[optB88-vdW] CrTiCN (space group R3m), -3% biaxial strain in the (0001) plane, other dimensions held (remark: doubtful): largest local magnetic moment (spin contribution) = 0.835 μ_B